Calculated properties

1. monoclinic (P21/c) HfO2 with Y on 6.25% of the cation sites, Ce on 3.12% of the cation sites and compensating vacancies on 1.56% of the O sites, stress-free, one quasi-random Hf29Y2CeO63 cell: r2SCAN+rVV10 average transverse effective charge Z*T of Y 3.93 e, average transverse effective charge Z*T of Hf 5.12 e, average transverse effective charge Z*T of Ce 5.36 e, average transverse effective charge Z*T of O -2.57 e